Calculated properties

Compound, Symmetry, Case, Functional, Remark, Result
hexagonal lanthanum oxide, -, "interstitial Ru atom (Ru_i), optimal growth conditions for doping, Ru at 0 eV on a chemical-potential scale where the pure element is 0", r2SCAN with HSE06 band edges, a lower state may be missing; not checked against measurements, E_form at the VBM (q = +3) -3.73 eV; E_form at the VBM (q = +2) -2.04 eV; E_form at the VBM (q = +1) 1.35 eV; E_form at the VBM (q = 0) 5.18 eV; ΔH_f (E_F = E_VBM + E_g/2) 3.24 eV
ordered InAs0.25P0.75, "P-43m, No. 215", "interstitial Na atom (Na_i), ordered alloy, under the most favorable growth conditions for the defect, Δμ_Na = -0.7 eV relative to the elemental phase", r2SCAN+rVV10 with HSE06 band edges, a lower state may be missing; not checked against measurements, E_form at the VBM (q = +1) -0.09 eV; ΔH_f (E_F = E_VBM + E_g/2) 0.48 eV